We ran RPBE on the (201) surface of La2Ir2In (P4/mbm) and found that its E$_{ads}$(N) from RPBE is -0.10 eV.

When the NiLu(111) surface (No. 63) (nonmagnetic calculation) is calculated with r2SCAN, the vacuum work function is 3.61 eV.

When GaAuNi (No. 99) is calculated with r2SCAN+rVV10, the formation enthalpy is -0.20 eV per atom.

When NiGeB$_2$O$_6$ (No. 148) is calculated with r2SCAN+U, the rigidity modulus is 111 GPa and the Young's modulus (Y) is 281 GPa.